Calculations on the gas-phase ion-pair formation e⁻ + HfH(NMe2) → HfH⁺ + NMe2⁻ + e⁻ with B2GP-PLYP-D3(BJ)//ωB97X-D3(BJ) (remark: not checked against measurements; the spin-orbit correction may lower a closed shell slightly too much) yield a thermochemical onset at 0 K of 10.51 eV.

Calculations on Ge on a lattice site in cubic C (carbon) [Fd-3m] (in its lowest form at each charge) with r2SCAN yield a principal value of the isotropic elastic dipole tensor, P, for q = 0 (positive = expansive) of 31.1 eV.

With binary-encounter-Bethe (BEB) theory on Hartree-Fock orbitals with an ωB97M-V threshold, we obtain for gaseous GeH2MeCl (name: chloro(methyl)germane) (remark: not checked against measurements) a total ionization cross section at an incident electron energy of 100 eV of 9.58 Å², a total ionization cross section at an incident electron energy of 200 eV of 7.31 Å², a total ionization cross section at an incident electron energy of 500 eV of 4.15 Å² and a total ionization cross section at an incident electron energy of 1000 eV of 2.48 Å².

With B2GP-PLYP-D3(BJ)//ωB97X-D3(BJ), we obtain for the electron-induced dipolar dissociation of gaseous ReO(NH2) into O⁻ and Re(NH2)⁺ (remark: not checked against measurements) a thermochemical onset at 0 K of 12.79 eV.

With r2SCAN+rVV10, we obtain for initially clean Pt(111) after adsorption of 11.2 Cl atoms per nm² (0.80 nm² cell) (remark: a rebuilt layer, which a real surface needn't reach; r2SCAN+rVV10's magnetism here may be an artefact) a number of back bonds broken in the simulation cell of 9.

Calculations on gaseous NbF4Cl⁺ (doublet, cation of: chlorotetrafluoroniobium) with ωB97X-D3(BJ) yield a smallest niobium–fluorine internuclear separation (central atom to ligand) of 1.790 Å, a longest center-to-ligand Nb–F distance of 1.803 Å, a distance between Nb and Cl of 2.776 Å, a smallest chlorine–niobium–fluorine angle of 75 °, a largest ∠Cl–Nb–F of 176 ° and a smallest ∠(F–Nb–F) of 101 °.

With HSE06 ΔSCF on r2SCAN+rVV10 geometries, we obtain for an O atom (bonded to H and C; donating an H bond to O) of intact adsorbed acetylacetone (enol) on unpassivated germanium (100) in the p(2×2) tilted-dimer structure (coverage 0.78 per nm²) (remark: not checked against measurements) a core-level O 1s binding-energy shift (relative to O bonded to H and C in gaseous Hacac) of -1.99 eV.

Calculations on the reaction O-WF5* + H2O → O-WF4(OH)* + HF (co-reactant's ligand exchange; following O-H* + WF6 → O-WF5* + HF; the grafted W is bonded to one O of the surface) on alpha-cristobalite SiO2 (101) surface, single silanol coverage 4.9 /nm² (1.63 nm² cell) with transition-state theory on ωB97M-V//r2SCAN+rVV10 (remark: r2SCAN+rVV10 missed its lab check on barriers) yield a log10 of the rate constant in s⁻¹ from the adsorbed state at 300 °C of 4.0 and a log10 of the rate constant in s⁻¹ from the adsorbed state at 400 °C of 4.9.

Calculations on ethanol adsorbed on a-Al2O3 slab with 7.2 surface OH per nm² (1.11 nm² cell) with transition-state theory on HSE06-D3(BJ)//r2SCAN+rVV10 (remark: not checked against measurements; one patch of a glass that a learned potential made; the slab has a lower form) yield an activation energy for molecular desorption from the Arrhenius equation at 250 °C of 0.96 eV, a base-10 logarithm of the rate constant for desorption of the intact molecule in s⁻¹ at 150 °C of 5.7, a base-10 logarithm of the rate constant for desorption of the intact molecule in s⁻¹ at 250 °C of 7.9, a base-10 logarithm of the rate constant for desorption of the intact molecule in s⁻¹ at 350 °C of 9.4 and a base-10 logarithm of the rate constant for desorption of the intact molecule in s⁻¹ at 450 °C of 10.5.

With r2SCAN on r2SCAN+rVV10 geometries, we obtain for a Ta atom (bonded to 5 I) of gaseous tantalum pentaiodide (TaI5) (isolated molecule) a Bader atomic charge q(Ta) in the electronic ground state of 1.82 e and a Bader charge of Ta with the core hole (hole charge included) of 1.31 e.

Calculations on peracetic acid-mediated oxidation of the Ge–H bond of Ge(SiH3)F2-H (a molecular model of SiGe) in water (3 further explicit waters, etchant at 1 mol/L, multistep oxidation) with ωB97M-V/SMD//B3LYP-D4 (remark: this method missed its lab check; probably too high, as this functional overestimates saddles with a long O-O bond) yield a relative Gibbs energy of TS2 at 25 °C (forming H-O, breaking Ge-H and O-O, transferring H, separated reactants = 0) of 131.5 kJ/mol.

With ωB97M-V with measured sublimation enthalpies and rev-vdW-DF2's formation energy of the solid, we obtain for the reaction Ru(Me-amd)2(CO)2(g) + 1/3 Si3H8(g) → RuSi(s) + 2 CH3NCCH2(g) + 2 HCN(g) + 2 CO(g) + 13/3 H2(g) (Me-amd: N,N'-dimethylacetamidinate) (remark: this method missed its lab check) a 298 K reaction enthalpy of 5.36 eV.